We ran r2SCAN+rVV10 on the reaction O-H* + AlBr3 → O-AlBr2* + HBr (first ligand exchange) on hydroxylated m-HfO2(-111) surface with 2.3 nm⁻² terminal and 2.3 nm⁻² bridging OH (cell area 1.31 nm²) (remark: other bonds change too; the saddle covers only part of the step; the saddle may be that of another motion) and found that its zero-point correction to the activation barrier (from the start of the path) is -0.02 eV and its zero-point correction to the transition-state energy (relative to the separated reactants) is 0.01 eV.
When the reaction Al(CH3)2* → AlCH3* + CH3* (decomposition of an adsorbed fragment; the group's CH3 moves to a surface Ga atom that is two bonds from its site, and its Al atom bonds to a surface As atom that is bonded to its site) at a threefold atom at the trench's edge and the dimer atom that it bears (Ga-CH3 and As-Al(CH3)2) on otherwise clean GaAs(001)-β2(2×4) (2.55 nm² cell) is calculated with r2SCAN+rVV10 (remark: the surface rearranged as it relaxed), the zero-point correction to the activation barrier is -0.01 eV and the zero-point correction to the reaction energy is 0.01 eV.
We ran r2SCAN+rVV10 on the etch step (*N)2(*NH)SiF + HF(g) + H2O(g) → (*N)2SiF2···*NH2 + H2O(g) (HF adding across the Si-N back bond (to *NH), with H2O as the proton's relay; biaxially strained by -2%) on β-Si3N4(0001) with surface group densities of 6.0 nm⁻² for NH2 and 6.0 nm⁻² for NH (cell area 1.44 nm²) (remark: other bonds change too) and found that its zero-point correction to the activation barrier (from the adsorbed state) is -0.01 eV, its zero-point correction to the transition-state energy (relative to the separated reactants) is 0.18 eV and its zero-point correction to the reaction energy (from the separated reactants to the separated products) is 0.14 eV.
We ran r2SCAN+rVV10 on the reaction H2O(g) + H* → OH* + H2(g) (exchange with a surface group; the molecule's H atom bonds to the surface group's H atom, and the rest of the molecule stays on the surface) at a surface In atom on otherwise clean InN(11-20) (1.40 nm² cell) (remark: the saddle covers only part of the step) and found that its zero-point correction to the activation barrier (from the adsorbed state) is -0.11 eV and its zero-point correction to the transition-state energy (relative to the separated reactants) is -0.01 eV.
We ran r2SCAN+rVV10 on the etch step Br2(g) → Br (on a further Si) + Br (on a further Si), with the surface's Si-Si parted, and Si-H formed (the first reaction of Br2 near the Ge-Si back bond of (*Si)GeBr3) on Si(111), with one H on each top Si atom (1.15 nm² cell) and found that its zero-point correction to the activation barrier (from the adsorbed state) is 0.00 eV, its zero-point correction to the transition-state energy (relative to the separated reactants) is 0.01 eV, its zero-point correction to the adsorption energy before reaction is 0.01 eV and its zero-point correction to the reaction energy (from the separated reactants to the product) is 0.02 eV.
We ran r2SCAN+rVV10 on the etch step (*O)2(*S)SiF + HF(g) + NH3(g) → (*O)(*S)SiF2 + *OH + NH3(g) (HF breaking the Si-O back bond, with NH3 as the proton's relay; S in place of one of the site's O neighbours) on hydroxylated α-cristobalite SiO2(101) with 4.9 single silanols per nm² (1.63 nm² supercell) (remark: the saddle covers only a later part of the step) and found that its zero-point correction to the activation barrier (from the adsorbed state) is -0.04 eV and its zero-point correction to the transition-state energy (relative to the separated reactants) is 0.19 eV.
We ran r2SCAN+rVV10 on the reaction SiHCl* → SiCl* + H* (decomposition of an adsorbed fragment; the group's H moves to a surface Ge atom that is bonded to its site) bridging neighbouring atoms of two dimers in one row (Si and Si) on otherwise clean Si0.5Ge0.5(001)-(2×1) coherently strained to Si (−2.0% strain) (2.36 nm² supercell) (remark: one random arrangement of the alloy; the reference surface relaxed to a lower form) and found that its zero-point correction to the activation barrier is -0.09 eV and its zero-point correction to the reaction energy is -0.03 eV.
When the etch step *Ti + *OH + HCl(g) → *Ti-Cl + H2O(g) (HCl turning OH into H2O) on hydroxylated anatase TiO2(001), with 4.7 terminal OH per nm² (1.28 nm² cell) is calculated with r2SCAN+rVV10, the zero-point correction to the activation barrier (from the adsorbed state) is 0.04 eV, the zero-point correction to the transition-state energy (relative to the separated reactants) is 0.09 eV, the zero-point correction to the adsorption energy before reaction is 0.05 eV and the zero-point correction to the reaction energy (from the separated reactants to the separated products) is 0.05 eV.
When the ligand transfer O* + COCl2 → O-COCl* + Cl*, which hands Cl to a top Sn atom (originally bonded to 5 O) on bare r-SnO2(110) (r = rutile) (1.29 nm² supercell) is calculated with r2SCAN+rVV10 (remark: sensitive to the slab's thickness), the zero-point correction to the activation barrier (from the start of the path) is -0.02 eV, the zero-point correction to the transition-state energy (relative to the separated reactants) is 0.02 eV, the zero-point correction to the adsorption energy before reaction is 0.05 eV and the zero-point correction to the reaction energy (from the separated reactants to the product) is 0.07 eV.
When the reaction N2H4 → NHNH2* + H* (dissociative adsorption) on bare TiN film surface, (100) orientation (1.16 nm² supercell) is calculated with r2SCAN+rVV10 (remark: its electronic state is in doubt), the zero-point correction to the activation barrier (from the adsorbed state) is -0.16 eV, the zero-point correction to the transition-state energy (relative to the separated reactants) is -0.07 eV, the zero-point correction to the adsorption energy before reaction is 0.09 eV and the zero-point correction to the reaction energy (from the separated reactants to the product) is 0.00 eV.
When the reaction O-H* + Zn(acac)2 → O-Zn(acac)* + Hacac (first ligand exchange) on hydroxylated wurtzite ZnO(0001), with 5.6 bridging OH per nm² (1.08 nm² cell) is calculated with r2SCAN+rVV10 (remark: crowded by its periodic images; the polar slab has an unscreened field), the zero-point correction to the activation barrier (from the adsorbed state) is -0.01 eV and the zero-point correction to the transition-state energy (relative to the separated reactants) is 0.03 eV.
We ran r2SCAN+rVV10 on the reaction OH* + MeOH → OMe* + H2O (surface group's replacement) on hydroxylated hexagonal La2O3(0001) surface with 10.0 OH/nm² (1.20 nm² supercell) (remark: the saddle covers only part of the step) and found that its zero-point correction to the activation barrier (from the adsorbed state) is 0.00 eV and its zero-point correction to the transition-state energy (relative to the separated reactants) is 0.05 eV.
When the reaction O-H* + SiH3(NiPr2) → O-SiH3* + HNiPr2 (first ligand exchange) on hydroxylated β-Ga2O3(010) (5.8 terminal OH nm⁻², 5.8 bridging OH nm⁻²) (cell area 1.37 nm²) is calculated with r2SCAN+rVV10 (remark: other bonds change too), the zero-point correction to the activation barrier (from the adsorbed state) is 0.07 eV, the zero-point correction to the transition-state energy (relative to the separated reactants) is 0.08 eV and the zero-point correction to the reaction energy (from the separated reactants to the separated products) is 0.03 eV.
We ran r2SCAN+rVV10 on the etch step (*Ge)2(*GeH)Ge(SH) + HF(g) → (*Ge)2(*GeH)GeF + H2S(g) (HF replacing SH) on slab of Ge(100)-(2×1) with one SH and one H bonded to every dimer, SH lining one side of the row and H the other (Ge site (starting bonds S 2.27, Ge 2.45, Ge 2.46, Ge 2.51 Å) whose 2.27 Å bond is broken, cell area 1.28 nm²) and found that its zero-point correction to the activation barrier (from the adsorbed state) is -0.09 eV, its zero-point correction to the transition-state energy (relative to the separated reactants) is -0.02 eV, its zero-point correction to the adsorption energy before reaction is 0.07 eV and its zero-point correction to the reaction energy (from the separated reactants to the separated products) is -0.04 eV.
When the reaction B(C2H5)3(g) → B(C2H5)2* + C2H5* (dissociative adsorption; B(C2H5)2 goes to the N rest atom and C2H5 to the Ga adatom) at an adatom and the nearest rest atom (bare Ga and bare N) on 2×2 Ga adatom structure of clean GaN(000-1) (1.05 nm² supercell) is calculated with r2SCAN+rVV10, the zero-point correction to the activation barrier (from the adsorbed state) is -0.02 eV, the zero-point correction to the transition-state energy (relative to the separated reactants) is -0.08 eV, the zero-point correction to the adsorption energy before reaction is -0.06 eV and the zero-point correction to the reaction energy (from the separated reactants to the product) is -0.01 eV.
We ran r2SCAN+rVV10 on the reaction S-H* + TiCl4 → S-TiCl3* + HCl (first ligand exchange) on zinc-blende ZnS(110) with 1 ML H2S relative to surface Zn, 1/3 ML of it dissociated into SH and H (1.22 nm² supercell) (remark: the reference surface relaxed to a lower form) and found that its zero-point correction to the activation barrier (from the adsorbed state) is -0.07 eV, its zero-point correction to the transition-state energy (relative to the separated reactants) is -0.05 eV, its zero-point correction to the adsorption energy before reaction is 0.02 eV and its zero-point correction to the reaction energy (from the separated reactants to the separated products) is -0.04 eV.
When the reaction PH3(g) → PH2* + H* (dissociative adsorption; PH2 goes to the Ga atom and H to the N atom) at two bonded surface atoms (bare Ga and bare N) on unpassivated clean GaAs(110) surface (1.35 nm² supercell) is calculated with r2SCAN+rVV10, the zero-point correction to the activation barrier (from the adsorbed state) is -0.09 eV, the zero-point correction to the transition-state energy (relative to the separated reactants) is -0.02 eV, the zero-point correction to the adsorption energy before reaction is 0.08 eV and the zero-point correction to the reaction energy (from the separated reactants to the product) is 0.13 eV.
When the ligand transfer F* + HCOOH → HCOO* + HF, which hands HCOO to a top In atom (originally bonded to 6 F) on InF3(01-12) surface (1.17 nm² supercell) is calculated with r2SCAN+rVV10, the zero-point correction to the activation barrier (from the adsorbed state) is -0.06 eV, the zero-point correction to the transition-state energy (relative to the separated reactants) is -0.08 eV and the zero-point correction to the adsorption energy before reaction is -0.02 eV.
We ran r2SCAN+rVV10 on the reaction O-H* + HfCp(NMe2)3 → O-Hf(C5H5)(NMe2)2* + HNMe2 (first ligand exchange) on OH-covered a-InGaZnO4 with 6.9 OH sites per nm² (cell area 1.16 nm²) (remark: one patch of a glass that a learned potential made) and found that its zero-point correction to the activation barrier (from the adsorbed state) is -0.04 eV, its zero-point correction to the transition-state energy (relative to the separated reactants) is -0.02 eV, its zero-point correction to the adsorption energy before reaction is 0.01 eV and its zero-point correction to the reaction energy (from the separated reactants to the separated products) is 0.03 eV.
We ran r2SCAN+rVV10 on the reaction H(g) + NH2* → NH* + H2(g) (abstraction by a radical) at a surface Si atom on otherwise H-covered cubic SiC(001)-2×1 (3C polytype) (with an H-terminated Si neighbour, 1.52 nm² supercell) (remark: an electron probably moves on adsorption; the surface has already gained unpaired spins) and found that its zero-point correction to the activation barrier (from the adsorbed state) is -0.23 eV and its zero-point correction to the adsorption energy before reaction is 0.19 eV.
We ran r2SCAN+rVV10 on the reaction TiCl4 → TiCl3* + Cl* (dissociative adsorption) on bare Ir(111) (1.02 nm² cell) and found that its zero-point correction to the activation barrier (from the adsorbed state) is -0.02 eV, its zero-point correction to the transition-state energy (relative to the separated reactants) is 0.01 eV, its zero-point correction to the adsorption energy before reaction is 0.02 eV and its zero-point correction to the reaction energy (from the separated reactants to the product) is 0.01 eV.
When the ligand transfer Cl* + HCOOH → HCOO* + HCl, which hands HCOO to the added Co atom (originally bonded to 4 Cl) on CoCl2(10-14) with one added CoCl2 unit (1.49 nm² cell) is calculated with r2SCAN+rVV10 (remark: the saddle may be that of another motion), the zero-point correction to the activation barrier (from the adsorbed state) is -0.12 eV and the zero-point correction to the transition-state energy (relative to the separated reactants) is -0.06 eV.
When the etch step (*NH)(*O)Si(OH)2 + H2O(g) + H2O(g) → (*NH)Si(OH)3 + *OH + H2O(g) (H2O breaking the Si-O back bond, with a second H2O as the proton's relay; once the site has reacted with 1 H2O) on Si2N2O (amorphous, surface groups per nm²: 1.7 NH2, 3.4 OH, 3.4 NH) (at the Si atom initially coordinated to three O at 1.62, 1.63 and 1.66 Å and one N at 1.71 Å, breaking the 1.66 Å bond, 1.18 nm² supercell) is calculated with r2SCAN+rVV10 (remark: one patch of a glass that a learned potential made; one site of one small amorphous model; the saddle covers only a later part of the step; the surface is metastable, as it has a lower form), the zero-point correction to the activation barrier (from the adsorbed state) is -0.11 eV and the zero-point correction to the transition-state energy (relative to the separated reactants) is 0.10 eV.
We ran r2SCAN+rVV10 on the ligand transfer F* + SOCl2 → Cl* + SOFCl, which hands Cl to a top La atom (originally bonded to 9 F) on LaF3(0001) surface (1.33 nm² supercell) and found that its zero-point correction to the activation barrier (from the adsorbed state) is -0.02 eV, its zero-point correction to the transition-state energy (relative to the separated reactants) is 0.01 eV, its zero-point correction to the adsorption energy before reaction is 0.03 eV and its zero-point correction to the reaction energy (from the separated reactants to the separated products) is 0.02 eV.
When the ligand transfer F* + AlCl(CH3)2 → Cl* + AlF(CH3)2, which hands Cl to a top Y atom (originally bonded to 8 F) on YF3(010) (1.66 nm² cell) is calculated with r2SCAN+rVV10, the zero-point correction to the activation barrier (from the adsorbed state) is 0.00 eV, the zero-point correction to the transition-state energy (relative to the separated reactants) is 0.05 eV, the zero-point correction to the adsorption energy before reaction is 0.06 eV and the zero-point correction to the reaction energy (from the separated reactants to the separated products) is 0.00 eV.
We ran r2SCAN+rVV10 on the reaction SiMe3(NMe2) → SiMe3* + NMe2* (dissociative adsorption) on clean Ni(111) (0.83 nm² supercell) (remark: other bonds change too; the saddle covers only part of the step; the saddle may be that of another motion) and found that its zero-point correction to the activation barrier (from the adsorbed state) is -0.04 eV and its zero-point correction to the transition-state energy (relative to the separated reactants) is -0.06 eV.
When the etch step *Y + *OH + HF(g) → *Y-F + H2O(g) (HF turning OH into H2O; once the site has reacted with 1 HF) on bare bixbyite Y2O3(111) (1.94 nm² cell) is calculated with r2SCAN+rVV10, the zero-point correction to the activation barrier (from the adsorbed state) is 0.00 eV, the zero-point correction to the transition-state energy (relative to the separated reactants) is 0.06 eV, the zero-point correction to the adsorption energy before reaction is 0.06 eV and the zero-point correction to the reaction energy (from the separated reactants to the separated products) is 0.02 eV.
We ran r2SCAN+rVV10 on the reaction CH3* + H* → CH4(g) (recombinative desorption) at two top atoms that face each other across a trough (Al-CH3 and Sb-H) on otherwise adsorbate-free AlSb(110) surface (1.61 nm² supercell) and found that its zero-point correction to the activation barrier is -0.04 eV and its zero-point correction to the reaction energy (to the separated products) is 0.07 eV.
We ran r2SCAN+rVV10 on the reaction H* + H* → H2(g) (recombinative desorption) at two bonded surface atoms (Ga-H and Sb-H) on otherwise adsorbate-free GaSb(110) surface (1.58 nm² supercell) and found that its zero-point correction to the activation barrier is -0.06 eV and its zero-point correction to the reaction energy (to the separated products) is -0.09 eV.
We ran r2SCAN+rVV10 on the etch step *GaF2 + HF(g) → *GaF2-F + H (on 1 P), where F is shared with Ga (HF splitting its H-F bond; once the site has reacted with 2 HF) on unpassivated GaP(110) surface (1.25 nm² supercell) and found that its zero-point correction to the activation barrier (from an intermediate) is -0.02 eV, its zero-point correction to the transition-state energy (relative to the separated reactants) is -0.07 eV, its zero-point correction to the adsorption energy before reaction is 0.04 eV and its zero-point correction to the reaction energy (from the separated reactants to the product) is 0.01 eV.
We ran r2SCAN+rVV10 on the reaction H2O(g) → OH* + H* (dissociative adsorption; OH goes to the Sn atom and H to the Ge atom) at the two atoms of one dimer (bare Ge and bare Sn) on H/Ge(001)-(2×1), H-covered everywhere but the reaction site (2.56 nm² supercell) and found that its zero-point correction to the activation barrier (from the adsorbed state) is -0.18 eV, its zero-point correction to the transition-state energy (relative to the separated reactants) is -0.09 eV, its zero-point correction to the adsorption energy before reaction is 0.09 eV and its zero-point correction to the reaction energy (from the separated reactants to the product) is -0.03 eV.
We ran r2SCAN+rVV10 on the reaction O-AlMeCl* + H2O2 → O-AlCl(OMe)* + H2O (oxidant's insertion; following O-H* + AlMe2Cl → O-AlMeCl* + CH4; the grafted Al is bonded to one O and two OH of the surface) on hydroxylated α-Al2O3(0001), with 15.3 bridging OH per nm² (cell area 1.37 nm²) (remark: a structure isn't fully relaxed) and found that its zero-point correction to the activation barrier (from the adsorbed state) is -0.04 eV and its zero-point correction to the transition-state energy (relative to the separated reactants) is 0.04 eV.